DFT results

anticotunnite lithium oxide, (0 1 0)-oriented surface, 7.7 Å film by HSE06 hybrid DFT => ionization potential (IP) 4.81 eV
HgSnS in P21/m, (010) surface, 9.9 Å film by HSEsol => ionization potential (IP) 4.29 eV
SrCo2N2 in I4/mcm by HSEsol => volume 14.3 Å³/atom
Ti3AlO in Cmcm, (110) surface, 8.7 Å film by HSE06 hybrid DFT => theoretical E$_{gap}$ 0.00 eV
Li$_2$HfCl$_6$ (lithium hafnium chloride) in R$\bar{3}$, no. 148 by HSE06+D3 => theoretical E$_{gap}$ 5.57 eV
ordered Cs$_{0.5}$Rb$_{0.5}$CuF$_3$ in I422, no. 97 by r2SCAN meta-GGA => θ$_D$^el 276.7 K
Hf$_6$RhSn$_2$ in P$\bar{6}$2m, no. 189 by DFT (PBEsol) => average DOS within approximately ±0.4 eV of the Fermi level 0.816 states/eV per atom
Sr2Sc2CuAgTe6 in Amm2, orthorhombic by r2SCAN meta-GGA => theoretical E$_{gap}$ 0.62 eV
ordered SnS$_{0.25}$Se$_{1.75}$ in Cm, no. 8, atomically thin sheet, 2 layers by r2SCAN+D3(BJ) => cleavage energy E$_{cl}$ 0.32 J m-2
Mg$_2$CdN$_2$ in I4/mmm, no. 139, (1 1 0)-oriented surface, 6.6 Å film by DFT-LDA (remark: doubtful: it includes the strain energy of another functional's geometry) => γ$_{surf}$ 0.90 J m-2
BiCoO$_3$ (bismuth cobaltite) in Pnma, no. 62, (0 0 1)-oriented surface, 10.6 Å film by CHGNet 0.3.0 (machine-learned potential) => γ$_{surf}$ 0.41 J m-2
Sc$_4$GeTe$_4$ in C2/m, no. 12, Sb on the Te site (4-fold site), 1 in 24 by HSE06 hybrid DFT => average DOS within approximately ±0.4 eV of the Fermi level 0.118 states/eV per atom